Computed values

Ba2ZrGeO6 (Fm-3m) by GGA-PBEsol => minimum optical phonon frequency ω_min at the Γ point (imaginary modes negative) 126.3 cm-1, orientation-averaged phonon thermal conductivity at 300 K 8.837 W/m·K, average κL at 300 K (isotopically pure) 8.951 W/m·K
monoclinic Pb6 S5 (C2/m) by r²SCAN => lattice parameter along the a axis 7.182 Å, lattice parameter b 12.46 Å, lattice parameter c 7.242 Å, density 7.623 g cm⁻³, average nearest-neighbor distance ⟨dNN⟩ 2.944 Å, angle between the a and c axes of the conventional cell 109.3 °
orthorhombic As3 In7 N3 Sb1 (Imm2), -2.4% strain applied along the [001] axis by r2SCAN+D3(BJ) => N(E) within ~0.4 eV of EF 0.109 states/eV per atom, strain-induced change in total energy 1.626 meV/atom, uniaxial stress (tension positive) -0.873 GPa
rhombohedral Pb4 S3 Se2 Zn1 (R3m), in the Pb4CdS3Se2 lattice by MACE-MPA-0 (machine-learned potential) => minimum optical phonon frequency ω_min at the Γ point (imaginary modes negative) -43.91 cm-1